compound	space group	functional	remark	calculated band gap [eV]
Cs₂Ti₃O₇	P-42₁m, tetragonal	r2SCAN	-	4.30
Rb₂PdTe₂	Immm, orthorhombic	HSE06	-	1.27
ReO₂F	P4/mmm, tetragonal	r²SCAN+rVV10	-	0.00
BaSm₂NiO₅	Immm, orthorhombic	r²SCAN+U	4f levels left out	2.62
YbAuBi	P6₃mc, hexagonal	r²SCAN+rVV10	-	0.00
CeRhPt₄Si	P4/mmm, tetragonal	PBEsol	-	0.00
ScZrAl₄	R-3m, rhombohedral	r2SCAN	-	0.00
Cs₂BiH	Pnma, orthorhombic	G0W0 with spin-orbit coupling	-	1.66